Calculated properties

| crystal | system | theory | remark | Δ‡G at 25 °C (greatest increase from the reactants or any preceding local minimum) [kJ/mol] | log10 of the Eyring rate constant per bond (s⁻¹) at 25 °C and 1 M etchant |
|---|---|---|---|---|---|
| acid hydrolysis of the Hf–O bond in the HfO<sub>2</sub> cluster model Hf(OH)<sub>2</sub>F-OHf(OH)<sub>3</sub> by aqueous H<sub>3</sub>O⁺ | 3 further explicit waters, etchant at 1 mol/L, hydrolysis | LC-ωPBE-D3(BJ)/SMD//B3LYP-D4 | this method missed its lab check; the metal has fewer neighbors than in many solids, so may react far more easily than its film; the metal may hold too few waters; ωB97M-V's barriers on metals are below measured ones; forms with a further bridge, which can be much lower, were left out | 64.1 | 1.6 |